According to MACE-MPA-0 (machine-learned potential), C54 titanium disilicide (space group Fddd) (+2.4% biaxial strain in the (001) plane) has a strain energy E_s of 13.38 meV/atom and an average in-plane normal stress (+ tensile, − compressive) of 6.348 GPa. At the PBE+D3(BJ) level, cadmium dichloride (CdCl2) (space group R-3m) (+1.5% uniaxial strain along [1-100]) shows a strain energy E_s of 0.611 meV/atom and a stress along the uniaxial loading direction (positive for tension) of 0.633 GPa. At the PET-OMat-S (machine-learned potential) level, Sm123 (Ba2SmCu3O7) (space group Pmmm) (-3% biaxial strain in the (001) plane, other dimensions held) shows a strain energy E_s of 27.62 meV/atom and an average in-plane normal stress (+ tensile, − compressive) of -11.45 GPa. At the MACE-MPA-0 (machine-learned potential) level, HfNi2Si2 (space group I4/mmm) (-1% uniaxial strain along [001]) shows a strain energy E_s of 0.690 meV/atom and a stress along the uniaxial loading direction (positive for tension) of -1.625 GPa. At the PET-OMat-S (machine-learned potential) level, Co2Cu (space group P-3m1) (+3% biaxial strain in the (0001) plane) shows a strain energy E_s of 21.69 meV/atom and an average in-plane normal stress (+ tensile, − compressive) of 9.734 GPa. According to optB88-vdW, HfSnS4 (space group P-3m1) (+1.6% biaxial strain in the (0001) plane) has a strain energy E_s of 5.499 meV/atom and an average in-plane normal stress (+ tensile, − compressive) of 2.338 GPa. According to Tersoff (force field), zinc-blende ZnO (-1.5% biaxial strain in the (111) plane) has a strain energy E_s of 3.739 meV/atom and an average in-plane normal stress (+ tensile, − compressive) of -3.441 GPa. According to r2SCAN+D3(BJ), Bi2Se (space group P-3m1) (+1% biaxial strain in the (0001) plane) (remark: doubtful) has a strain energy E_s of 1.489 meV/atom. According to MACE-MPA-0+D3(BJ) (machine-learned potential), Mo2S3Te (space group P-6m2) (+1% biaxial strain in the (0001) plane) has a strain energy E_s of 3.129 meV/atom and an average in-plane normal stress (+ tensile, − compressive) of 2.544 GPa. At the DFT-PBEsol level, thortveitite-type cadmium diarsenate (space group C2/m) (-1.2% uniaxial strain along [001]) shows a strain energy E_s of 0.448 meV/atom and a stress along the uniaxial loading direction (positive for tension) of -0.762 GPa. At the PET-MAD-S 1.6+D3(BJ) (machine-learned potential) level, a sheet of Sb2SeTe2 (+2% biaxial strain in its plane) shows a strain energy E_s of 5.775 meV/atom and an average in-plane stress σ_2D (+ tensile, − compressive) of 1.451 N/m. According to PBE+D3(BJ), CaMgNH (space group I4_1md) (+0.75% biaxial strain in the (100) plane) has a strain energy E_s of 0.644 meV/atom and an average in-plane normal stress (+ tensile, − compressive) of 1.171 GPa. According to CHGNet 0.3.0 (machine-learned potential), AlBN2 (space group Cm) (+4.5% uniaxial strain along [010], other dimensions held) has a strain energy E_s of 23.41 meV/atom and a stress along the uniaxial loading direction (positive for tension) of 18.80 GPa. According to PET-OMat-S+D3(BJ) (machine-learned potential), InGa2Al3N6 (space group P3m1) (-0.8% biaxial strain in the (10-10) plane) has a strain energy E_s of 1.673 meV/atom and an average in-plane normal stress (+ tensile, − compressive) of -2.951 GPa. According to PET-MAD-S 1.6 (machine-learned potential), TaNbMo2 (space group P2/m) (+3.6% uniaxial strain along [100], other dimensions held) has a strain energy E_s of 14.33 meV/atom and a stress along the uniaxial loading direction (positive for tension) of 7.374 GPa. According to PET-OMat-S (machine-learned potential), FeCoPdCu (space group Pmmm) (+3% biaxial strain in the (001) plane) has a strain energy E_s of 15.92 meV/atom and an average in-plane normal stress (+ tensile, − compressive) of 6.216 GPa.